Computed values

crystal & space group & system & method & result \\
\hline
MgPt$_2$ & #227 & - & EAM (force field) & lowest optical phonon at the zone centre (negative if imaginary) 63.42 cm⁻¹ \\
MgLaAu2Zn2 & No. 12 & - & DFT-HSE06 & bulk modulus 78 GPa \\
CrIrTe & #63 & under 6 GPa & DFT (LDA) & volume 17.5 Å³ per atom \\
CaMgGe & #189 & uniaxial strain ε = +2.4% along [0001] & PET-OMat-S (machine-learned potential) & volume 23.7 Å³ per atom \\